Within r2SCAN, (111) cleavage through a layer of interstitial H in cubic Ge (germanium) (space group #227) (14.31 H per nm² or 2 per primitive cell of the plane, neutral cell, cut between atomic planes 2.46 Å apart, with H in the crystal before cleaving) (remark: the guests by themselves already part the crystal; on a coarser k-mesh) is found to have a dilation normal to the plane of the sheet of 2.68 Å.